First-principles data

1. SrPdTeO6 in P312, (11-22) surface, ending in O over 2 O: r2SCAN γ_surf 1.21 J/m²
2. double perovskite Ba₂InTaO₆, (111) face, terminated by a half layer of In over BaO₃: r2SCAN γ_surf 1.66 J/m²
3. Sc₄N₃ in R-3m, No. 166, (0001) face, terminated by Sc over N: r2SCAN γ_surf 1.69 J/m²
4. chalcopyrite AgAlS2 in I-42d, (102) surface, ending in S over Ag2Al2S2: r2SCAN γ_surf 0.62 J/m²
5. Ge₂SbS₃ in P2₁/m, No. 11, (100) face, terminated by S over Ge: r2SCAN+rVV10 γ_surf 0.30 J/m²
6. Sc2S3 in Fddd, (103) surface, ending in Sc2S3 over Sc2S3: r2SCAN γ_surf 0.57 J/m²
7. PbZrF₆ in Cmme, No. 67, (110) face, terminated by 2 F over F: r2SCAN γ_surf 0.40 J/m²
8. AuSeO3 in P-1, (100) surface, ending in O over Se and O: r2SCAN+rVV10 γ_surf 0.58 J/m²
9. Rb3BAs2 in C2/c, (110) surface, ending in RbAs over Rb: r2SCAN+rVV10 γ_surf 0.30 J/m²
10. Ta4Nb3 in R-3m, (0001) surface, ending in Nb over Ta, Ta, Nb and Ta: r2SCAN γ_surf 2.63 J/m²
11. NaGe₃P₃ in Pmc2₁, No. 26, (110) face, terminated by P over Na: r2SCAN γ_surf 0.80 J/m²
12. Hf₃NbC₂N₂ in R-3m, No. 166, (01-18) face, terminated by Hf₃NbC₂N₂ over Hf₃NbC₂N₂: r2SCAN γ_surf 1.72 J/m²
13. Cs₂SnI₆ in Fm-3m, No. 225, (110) face, terminated by a half layer of I over Cs₂SnI₂: r2SCAN+rVV10 γ_surf 0.17 J/m²
14. NaCdSb in Pnma, No. 62, (001) face, terminated by Na over Sb: r2SCAN+rVV10 γ_surf 0.53 J/m²
15. ThNiIn in P-62m, No. 189, (10-10) face, terminated by a half layer of ThNiIn over In: r2SCAN γ_surf 1.39 J/m²
16. Ca₂MnTa₂O₈ in C2/c, No. 15, (100) face, terminated by a half layer of Mn over O: r2SCAN+U γ_surf 0.77 J/m²
17. NiAs-type VP, (10-11) face, terminated by a half layer of V over P: r2SCAN γ_surf 2.02 J/m²
18. Ni₃Ga in Pm-3m, No. 221, (111) face, terminated by Ni₃Ga over Ni₃Ga: r2SCAN γ_surf 1.82 J/m²
19. orthorhombic CaSnO₃, (100) face, terminated by 2 O over Ca: r2SCAN γ_surf 1.51 J/m²
20. YV₂Al₂₀ in Fd-3m, No. 227, (110) face, terminated by a half layer of VAl over 2 Al: r2SCAN γ_surf 1.32 J/m²
21. La₂Al₂Ge₃ in C2/m, No. 12, (001) face, terminated by La over Ge: r2SCAN γ_surf 0.82 J/m²
22. Ni₄Pt in I4/m, No. 87, (110) face, terminated by Ni over Ni and Pt: r2SCAN γ_surf 2.47 J/m²
23. CaNbO3 in Pnma, (001) surface, ending in 2 O over O: r2SCAN γ_surf 1.37 J/m²
24. MgRhCuAu in Pmmm, No. 47, (111) face, terminated by MgRhCuAu over MgRhCuAu: r2SCAN γ_surf 1.42 J/m²